formula, space group, case, functional, remark, result, experimental value
VPt4, I4/m, "(100) surface, 9.2 Å film", BEEF-vdW, doubtful: it includes the strain energy of another functional's geometry, surface formation energy 2.1 J m-2, -
monoclinic ordered Sr0.2Ca0.8S(110) surface, "C2/m, #12", d_slab = 11.4 Å, r²SCAN+D3(BJ), -, surface formation energy 1.3 J m-2, -
monoclinic GaIn2Sb3, "P21, #4", "cadmium incorporated on the gallium sublattice, site fraction 1/4", DFT-r2SCAN, -, ΔE_sub 0.5 eV, -
cubic AgS2, "Pa-3, #205", "neutral silver vacancy, 24 atoms/cell", DFT-r2SCAN, -, mean radial displacement of the defect's first coordination shell (positive outward) 0.086 Å; largest host-atom relaxation distance 0.115 Å, -
orthorhombic Lu2O5Zr, "Cmcm, #63", -, SevenNet-l3i5 (machine-learned potential), -, G_VRH 54.05 GPa; aggregate Young's modulus Y (VRH) 144.7 GPa; isotropic Poisson ratio (VRH) 0.339; polycrystalline P-wave velocity 5.572 km s⁻¹; isotropic aggregate VS 2.752 km s⁻¹; θD from elastic constants 371.6 K, -
Mn2NbV, -, "(110) thin film, approximately 10 Å thick, with Co on the outermost Mn sites", DFT-HSE06, -, calculated band gap 0.0 eV, -
As3Se4, R-3m, "sheet, 1 layer", rVV10, -, DOS within ~0.2 eV of EF 0.391 states/eV per atom, -
orthorhombic CaLaSi2, "Cmcm, #63", -, r²SCAN+D3(BJ), -, volume 24 Å³ per atom, -
orthorhombic ordered Ba0.5Ca0.5Pd5, "Pmmm, #47", "neutral native barium interstitial, 24 atoms/cell", DFT-PBEsol, -, DOS within ~0.4 eV of EF 0.772 states/eV per atom, -
orthorhombic Ag5Au5Ba2, "Pmmm, #47", "calcium incorporated on the barium sublattice (next to 12 Ag and 6 Au), site fraction 1/4", DFT (LDA), -, DOS within ~0.4 eV of EF 0.366 states/eV per atom, -
monoclinic Ag3Sn4, "C2/m, #12", -, DFT-PBEsol, without LO-TO splitting, ω_max(Γ) 157 cm⁻¹, -
monoclinic scandium orthoniobate (ScNbO4), "C2/m, #12", "cadmium incorporated on the scandium sublattice, site fraction 1/6", DFT-r2SCAN, -, total spin moment ms of the cell 1 μB; largest atomic spin magnetic moment 0.221 μB, -
orthorhombic AlGa2Mn3, "Cmmm, #65", -, DFT-PBEsol, -, K0 151 GPa, -
triclinic CdMg2Te6Zn3, "P1, #1", -, N12-SX, -, calculated largest gap near EF 2.341 eV; calculated occupied-unoccupied gap 2.341 eV, -
orthorhombic NiO4Zn3, "Cmmm, #65", -, PBEsol+U, not the ground state, magnetic moment 0.2 μB/atom, -
triclinic MoNbS3Se, "P1, #1", "antimony incorporated on the selenium sublattice, site fraction 1/6", HSE06+D3(BJ), -, ΔE_sub 1.2 eV, -
hexagonal Ga2Ir(10-10) surface, "P-62m, #189", d_slab = 6.1 Å, GAM, doubtful, DOS within ~0.2 eV of EF 0.607 states/eV per atom, -
monoclinic Al9Nb2Ta(100) surface, "C2/m, #12", d_slab = 12.8 Å, DFT-r2SCAN, -, surface formation energy 2.4 J m-2, -
rhombohedral ordered Hg0.4Zn0.6Se0.2Te0.8, "R3m, #160", -, Stillinger-Weber (force field), -, lowest q = 0 optical phonon frequency ν_opt (minus sign if imaginary) 25.45 cm⁻¹, -
VB3, R-3m, "neutral V vacancy, 32-atom cell", DFT-PBEsol, -, DOS within ~0.4 eV of EF 0.290 states/eV per atom, -
tetragonal calcium hydride iodide (CaHI), "P4/nmm, #129", "two-dimensional crystal, 1L", HSE06+D3, -, calculated Eg^dir 5.131 eV, -
monoclinic Cl2H4O2V, "C2/m, #12", "sulfur incorporated on the chlorine sublattice, site fraction 1/10", DFT-HSE06, not the ground state; doubtful: it relaxed to a cell whose proportions differ from the given one's by over 8%, calculated largest gap near EF 1.676 eV; calculated occupied-unoccupied gap 1.676 eV; total spin moment ms of the cell 14 μB; largest atomic spin magnetic moment 2.430 μB, -
tetragonal Cu2La3Zn, "P4/mmm, #123", -, DFT-HSE06, doubtful: it includes the strain energy of another functional's geometry, ΔHf -0.2 eV atom⁻¹, -
tetragonal zinc monoselenide (ZnSe), "P42/mnm, #136", "(001) slab, d_slab = 12.0 Å", DFT (LDA), -, electron affinity (EA) 3.9 eV, ZnSe (F-43m): electron affinity = 4.09 eV (approximate value)
SrCu, R-3m, "(11-20) surface, 6.4 Å film", DFT-HSE06, -, vacuum work function 2.9 eV, -
cubic CaGeSr(110) surface, "F-43m, #216", d_slab = 10.4 Å, DFT-PBEsol, -, VBM depth below vacuum 3.1 eV, -
tetragonal ordered Cd0.25Hg0.25Zn0.5Te, "P-4m2, #115", -, optB88-vdW, -, ΔHf -0.4 eV atom⁻¹, -
rhombohedral Al4CoIr2La, "R-3m, #166", "rhodium incorporated on the iridium sublattice, site fraction 1/8", PET-OMat-S (machine-learned potential), -, ΔE_sub 0.0 eV, -
gamma-manganese tetraphosphide, -, "ruthenium incorporated on the manganese sublattice (site 2 of 2), site fraction 1/8", r²SCAN+rVV10, -, ΔE_sub -0.4 eV, -
monoclinic AgBiSe3Sr, "P21/m, #11", -, DFT-HSE06, -, calculated largest gap near EF 1.547 eV; calculated occupied-unoccupied gap 1.547 eV, -
tetragonal InIr2Ti, "P4/mmm, #123", "neutral antisite titanium on the iridium sublattice, supercell size: 32 atoms, reference: pure elements", DFT-HSE06, doubtful: it includes the strain energy of another functional's geometry, E_f 1.4 eV, -
hexagonal Cu3Zn, "P63/mmc, #194", -, DFT-r2SCAN, -, unit-cell parameter a 5.136 Å; unit-cell parameter c 4.182 Å; crystal density 8.898 g/cm³; average distance from each atom to its closest neighbor 2.553 Å; minimum interatomic distance 2.548 Å, -